SevenNet-0 (machine-learned potential) run on Na2TaSbO6 [P21/c] finished: isotropic shear modulus μ (Hill approximation) = 90.07 GPa, Young's modulus (Voigt–Reuss–Hill average) = 217.8 GPa, maximum zone-centre vibrational frequency of the computational cell = 847.4 1/cm, enthalpy of mixing ΔH_mix from the Pnma end members NaTaO₃ and NaSbO₃ = -11.61 meV per atom, isotropic Poisson ratio (VRH) = 0.209, polycrystalline P-wave velocity = 6.293 km s⁻¹
DFT (PBE) run on Co₃Nb₃Ge₂Si [P6̄2m, no. 189] (remark: doubtful: the average over energy may be far from the value at the Fermi level itself, and can even change the other way) finished: N(E) within ~0.4 eV of E_F = 0.826 states/eV per atom